Simulation summary

Compound	Symmetry	System	Theory	Remark	Specific surface energy [J/m2]
ferruccite (NaBF4)	Cmcm	(001) surface, 13.7 Å film	r2SCAN	-	0.19
ZrTiO4	No. 12	(100) surface, film thickness 10.1 Å	PET-OMAD-S (machine-learned potential)	-	1.19
FeCo2	No. 187	(11-20) surface, film thickness 6.1 Å	SevenNet-0 (machine-learned potential)	-	2.15
GaAl4Sb5	R3m	(11-20) surface, 4.4 Å film	PET-MAD-S 1.6+D3(BJ) (machine-learned potential)	-	0.65
MgGeN2	No. 166	(11-20) surface, film thickness 8.9 Å	PBE	doubtful: it includes the strain energy of another functional's geometry	1.87
AlB2-type CaGa2	No. 191	(11-20) surface, film thickness 8.6 Å	PET-OMAD-S (machine-learned potential)	-	0.98
δ-AuSn	P63/mmc	(10-10) surface, 11.3 Å film	PBE	-	0.68
SrCl2	Pnnm	(010) surface, 13.3 Å film	PET-OMAD-S (machine-learned potential)	-	0.25